With PBEsol, we obtain for TiNbAl6 (C2/m) a density of states within about 0.2 eV of the Fermi level of 0.332 states/eV per atom.

Calculations on monoclinic Ca₂WN₂ (C2/m) with RPBE yield a density of states within about 0.2 eV of the Fermi level of 0.406 states/eV per atom.

With PBE+SOC, we obtain for the (001) surface of Pt (Fm-3m) (7.9 Å film) a density of states within about 0.2 eV of the Fermi level of 1.722 states/eV per atom.

Calculations on rutile VO₂ (100) (P4₂/mnm) (6.8 Å thick layer) with r2SCAN yield a density of states within about 0.2 eV of the Fermi level of 0.800 states/eV per atom.

With PBE, we obtain for fluorite-type PtSn₂ (111) (7.4 Å thick layer) a density of states within about 0.2 eV of the Fermi level of 0.506 states/eV per atom.

With PBE, we obtain for orthorhombic MgW (100) (Cmmm) (8.4 Å thick layer) a density of states within about 0.2 eV of the Fermi level of 0.845 states/eV per atom.

With LDA, we obtain for tetragonal YPtCd (110) (I4mm) (12.9 Å thick layer) a density of states within about 0.2 eV of the Fermi level of 0.488 states/eV per atom.

With PBEsol, we obtain for tetragonal Li₃Ag₂ (110) (P4/mmm) (4.5 Å thick layer) (remark: doubtful) a density of states within about 0.2 eV of the Fermi level of 0.312 states/eV per atom.